## wz-AlN:Ca,Zr with 16.7% Ca and 16.7% Zr as percentages of all cation sites, (0001) film, 0% biaxial strain, one Al32Ca8Zr8N48 SQS
PBEsol results
remark: not checked against measurements
longitudinal acoustic velocity along c (open circuit): 7.92 km s⁻¹

## wz-ZnO:Na,Al with 4.17% Na and 4.17% Al as percentages of all cation sites, cell and ions relaxed to zero stress, single Zn44Na2Al2O48 SQS cell
PBEsol results
remark: not checked against measurements
longitudinal acoustic velocity along c (open circuit): 6.36 km s⁻¹

## wurtzite BeO doped with 8.33% Mg on the cation sites, cell and ions relaxed to zero stress, single Be44Mg4O48 SQS cell
LDA results
remark: not checked against measurements
longitudinal acoustic velocity along c (open circuit): 11.75 km s⁻¹

## wurtzite Al0.67Sc0.33N doped with 16.7% Gd on the cation sites, cell and ions relaxed to zero stress, single Al24Sc16Gd8N48 SQS cell
HSE06 results
longitudinal acoustic velocity along c (open circuit): 7.17 km s⁻¹

## wurtzite AlN with Cr on 4.17% of the cation sites, stress-free, one quasi-random Al46Cr2N48 cell
HSE06 results
longitudinal acoustic velocity along c (open circuit): 10.77 km s⁻¹

## wurtzite AlN doped with 27.1% Sc on the cation sites, cell and ions relaxed to zero stress, single Al35Sc13N48 SQS cell
HSE06 results
longitudinal acoustic velocity along c (open circuit): 9.25 km s⁻¹

## wurtzite GaN doped with 41.7% Sc on the cation sites, (0001) film, -3% biaxial strain, one Ga28Sc20N48 SQS
PBEsol results
remark: not checked against measurements
longitudinal acoustic velocity along c (open circuit): 7.43 km s⁻¹

## wurtzite Al0.75Sc0.25N doped with 16.7% La on the cation sites, (0001) film, 0% biaxial strain, one Al28Sc12La8N48 SQS
LDA results
remark: not checked against measurements
longitudinal acoustic velocity along c (open circuit): 7.42 km s⁻¹

## wurtzite AlN with Sc on 16.7% of the cation sites, (0001) film at +2% biaxial strain, one quasi-random Al40Sc8N48 cell
r²SCAN+rVV10 results
remark: not checked against measurements
longitudinal acoustic velocity along c (open circuit): 9.48 km s⁻¹

## wurtzite Al0.67Sc0.33N doped with 16.7% La on the cation sites, cell and ions relaxed to zero stress, single Al24Sc16La8N48 SQS cell
LDA results
longitudinal acoustic velocity along c (open circuit): 7.17 km s⁻¹

## wz-GaN:Sr,Hf with 4.17% Sr and 4.17% Hf as percentages of all cation sites, cell and ions relaxed to zero stress, single Ga44Sr2Hf2N48 SQS cell
r²SCAN+rVV10 results
remark: not checked against measurements
longitudinal acoustic velocity along c (open circuit): 7.44 km s⁻¹

## wz-AlN:Mg,Sn with 12.5% Mg and 12.5% Sn as percentages of all cation sites, cell and ions relaxed to zero stress, single Al36Mg6Sn6N48 SQS cell
HSE06 results
longitudinal acoustic velocity along c (open circuit): 9.44 km s⁻¹

## wz-GaN:Zn,Hf with 4.17% Zn and 4.17% Hf as percentages of all cation sites, cell and ions relaxed to zero stress, single Ga44Zn2Hf2N48 SQS cell
PBEsol results
remark: not checked against measurements
longitudinal acoustic velocity along c (open circuit): 7.53 km s⁻¹

## wurtzite AlN doped with 50% Er on the cation sites, cell and ions relaxed to zero stress, single Al24Er24N48 SQS cell
LDA results
longitudinal acoustic velocity along c (open circuit): 5.68 km s⁻¹

## wurtzite AlN doped with 50% In on the cation sites, cell and ions relaxed to zero stress, single Al24In24N48 SQS cell
r²SCAN+rVV10 results
longitudinal acoustic velocity along c (open circuit): 7.58 km s⁻¹

## wurtzite GaN with Zn on 25% of the cation sites and W on 8.33% of the cation sites, stress-free, one quasi-random Ga32Zn12W4N48 cell
r²SCAN results
remark: not checked against measurements; the gap is narrow, which makes responses unsure
longitudinal acoustic velocity along c (open circuit): 7.01 km s⁻¹

## wz-AlN:Mg,Si with 16.7% Mg and 16.7% Si as percentages of all cation sites, (0001) film, +3% biaxial strain, one Al32Mg8Si8N48 SQS
r²SCAN+rVV10 results
remark: not checked against measurements
longitudinal acoustic velocity along c (open circuit): 10.05 km s⁻¹

## wurtzite AlN with Sc on 37.5% of the cation sites, stress-free, one quasi-random Al30Sc18N48 cell
r²SCAN results
longitudinal acoustic velocity along c (open circuit): 8.58 km s⁻¹

## wurtzite Ga0.75Sc0.25N with O on 12.5% of the anion sites and compensating vacancies on 4.17% of the cation sites, stress-free, one quasi-random Ga34Sc12N42O6 cell
r²SCAN results
remark: not checked against measurements
longitudinal acoustic velocity along c (open circuit): 7.11 km s⁻¹

## wz-AlN:Ga,Lu with 4.17% Ga and 4.17% Lu as percentages of all cation sites, cell and ions relaxed to zero stress, single Al44Ga2Lu2N48 SQS cell
r²SCAN+rVV10 results
longitudinal acoustic velocity along c (open circuit): 10.08 km s⁻¹

## wurtzite GaN with Sc on 50% of the cation sites, (0001) film at -2% biaxial strain, one quasi-random Ga24Sc24N48 cell
r²SCAN results
remark: not checked against measurements
longitudinal acoustic velocity along c (open circuit): 7.03 km s⁻¹

## wurtzite GaN with La on 8.33% of the cation sites, (0001) film at -2% biaxial strain, one quasi-random Ga44La4N48 cell
PBEsol results
remark: not checked against measurements
longitudinal acoustic velocity along c (open circuit): 7.39 km s⁻¹

## wz-AlN:Ga,La with 16.7% Ga and 16.7% La as percentages of all cation sites, cell and ions relaxed to zero stress, single Al32Ga8La8N48 SQS cell
r²SCAN results
longitudinal acoustic velocity along c (open circuit): 8.29 km s⁻¹

## wz-AlN:Zn,Hf with 4.17% Zn and 4.17% Hf as percentages of all cation sites, cell and ions relaxed to zero stress, single Al44Zn2Hf2N48 SQS cell
r²SCAN results
longitudinal acoustic velocity along c (open circuit): 9.99 km s⁻¹